| Formula | Space group | Theory | Volume per atom [Å³/atom] |
|---|---|---|---|
| tetragonal Sr2NiPt3Si4 | P-4m2, No. 115 | AM05 | 17.5 |